Calculated properties

When tetragonal K₂NiBr₅ (space group I4mm) is calculated with MS1, the largest single-site spin moment (m_max) is 0.964 μ_B.